With r2SCAN, we obtain for the (110) facet of Cs2TaBr6 (space group Fm-3m) (film thickness 3.8 Å) a surface energy of 0.13 J/m2.
Calculations on the (10-10) facet of MgLaPd (space group P-62m) (film thickness 6.6 Å) with HISS yield a calculated band gap of 0.00 eV.
Calculations on the (100) surface of In4PAs2Sb (space group I-42m) (9.2 Å film) with MS-B86bl (remark: doubtful: it includes the strain energy of another functional's geometry) yield a surface energy of 0.80 J/m2.
With r2SCAN, we obtain for a copper-on-cobalt substitution (site 8 of 8) in Ir3Rh5Co8 (space group P3m1) (Cu doping level: 4.17%) a lattice constant a of 2.643 Å, a lattice constant c of 33.44 Å, a mean distance from the doped site to its 12 nearest neighbours of 2.588 Å and a change in volume per atom of 0.092 %.
Calculations on Sc3O (space group P63/mcm) with LDA yield a density of states within about 0.4 eV of the Fermi level of 1.123 states/eV per atom.
With PBEsol, we obtain for GaGe2Sb (space group I-42d) (remark: without LO-TO splitting) a highest zone-center phonon of 269 cm-1.
With HSE06, we obtain for the (110) facet of rutile vanadium dioxide (space group P42/mnm) (film thickness 12.8 Å) a largest spin moment on one atom of 0.900 μB.
Calculations on Ni substituting for Cu in V3Cu2 (space group I4/mmm) (1 in 10) with PBEsol yield a substitution energy of -0.46 eV.
With HSE06, we obtain for a mercury-on-gallium substitution (site 2 of 3) in Ca2Zn3Ga4Si (space group C222) (1 in every 12 substituted) (remark: doubtful) a substitution energy of 0.30 eV.
Calculations on a tantalum-on-calcium substitution in SrCa2Zn9 (space group C2/m) (1 in every 6 substituted) with PBEsol yield a density of states within about 0.4 eV of the Fermi level of 0.475 states/eV per atom.
With r2SCAN, we obtain for a neutral Ge vacancy in Fe5Ge (space group P-3m1) (36-atom cell) a mean outward shift of the defect site's first shell of neighbours of -0.150 Å and a largest shift of a host atom of 0.150 Å.
With HSE06, we obtain for Si substituting for Al in YPd2Al (space group P63/mmc) (1 in 8) a density of states within about 0.4 eV of the Fermi level of 0.454 states/eV per atom.
With HSE12, we obtain for a (11-20) film of CuIrS2 (roughly 14 angstroms thick, using the ordered phase's crystallographic axes, outermost iridium atoms replaced by titanium) (remark: doubtful: this k-mesh is coarse for a metal) a work function of 4.32 eV.
Calculations on the (110) surface of Ag2MnCr2S6 (space group C2/m) (10.1 Å film) with HSE06 yield a mean distance to the nearest neighbour of 2.350 Å, a distance between the film's outermost nuclei of 8.590 Å and a shortest distance between two atoms of 2.282 Å.
With HSE06, we obtain for a zinc-on-aluminum substitution in In2Al2As3Sb (space group Amm2) (Zn doping level: 25%) a calculated widest gap near the Fermi level of 0.360 eV and a calculated gap between filled and empty levels of 0.000 eV.
Calculations on a neutral Bi vacancy in UBiTe (space group P4/nmm) (24-atom cell) with PBEsol+D3(BJ)-ATM yield a density of states within about 0.4 eV of the Fermi level of 2.314 states/eV per atom, a spin polarisation near the Fermi level of 87.86 %, a net spin moment of the cell of 21.33 μB and a largest spin moment on one atom of 2.386 μB.
Calculations on rocksalt tin telluride with r2SCAN yield a lattice constant a of 6.372 Å. In the lab, it shows a = 6.28 Å (cubic).
With PBEsol, we obtain for a neutral Ta vacancy (6-fold site) in HfTa3C2 (space group P63/mmc) (48-atom cell, from the pure elements) a formation energy of 5.28 eV.
Calculations on a neutral vacant niobium site (6-fold site) in NbCo (space group P63/mmc) (36-atom host supercell, Nb-rich regime) with PBEsol yield a formation energy of 2.62 eV.
With r2SCAN, we obtain for Sr2Ag2NiO2Se2 (space group I4/mmm) a density of states within about 0.2 eV of the Fermi level of 0.183 states/eV per atom, a spin polarisation near the Fermi level of -73.19 % and a largest spin moment on one atom of 1.488 μB.
With GFN1-xTB (tight binding), we obtain for HfZr3S6 (space group C2/m) a density of states within about 0.4 eV of the Fermi level of 1.962 states/eV per atom.
With SOGGA, we obtain for the (10-10) facet of Nb2FeGa3 (space group P63/mmc) (film thickness 13.1 Å) a density of states within about 0.2 eV of the Fermi level of 0.635 states/eV per atom, a spin polarisation near the Fermi level of -9.42 % and a largest spin moment on one atom of 1.334 μB.
Calculations on Ni3CuAl6 (space group P3m1) with HSE06 yield a density of states within about 0.4 eV of the Fermi level of 0.179 states/eV per atom, a shear modulus (Hill average) of 92.51 GPa, a Young's modulus (Hill average) of 225.6 GPa, an elastic constant C11 of 247.9 GPa, an elastic constant C12 of 77.25 GPa and an elastic constant C13 of 69.30 GPa.
Calculations on P substituting for Ge (site 4 of 5) in SnGe5 (space group P63mc) (1 in 40) with LDA (remark: doubtful: it includes the strain energy of another functional's geometry) yield a substitution energy of 0.41 eV.